[RPBE] a Ge dangling bond (backed by three Ge) near the interface of GeO2 on Ge(001), 0.9 Å into the Ge from interface 1, total charge 0, reaction: Ge• + HCl → Ge-Cl + H (remark: one path at one site in one model; an end point may not be fully relaxed; may include a change elsewhere in the stack; not checked against measurements): energy of the initial state relative to the neutral dangling bond alone and HCl in the gas = 1.19 eV, energy of the transition state relative to the neutral dangling bond alone and HCl in the gas = 2.87 eV, energy of the final state relative to the neutral dangling bond alone and HCl in the gas = 2.62 eV, reaction energy from separated reactants to separated products = 2.42 eV
[r²SCAN+rVV10] Ga dangling bond back-bonded to three N atoms near the interface of SiO2 on the polar faces of Al0.25Ga0.75N, 0.6 Å into the Al0.25Ga0.75N from interface 1, the metal face, (0001), of Al0.25Ga0.75N against SiO2, total charge 0, reaction: among the atoms of Ga• + HCl, a step that breaks Ga-Cl, Ga-H, Ga-O and Cl-H and forms Al-Cl and O-H (remark: one path at one site in one model; may include a change elsewhere in the stack; not checked against measurements): energy of the initial state relative to the neutral dangling bond alone and HCl in the gas = -0.66 eV, energy of the final state relative to the neutral dangling bond alone and HCl in the gas = -1.59 eV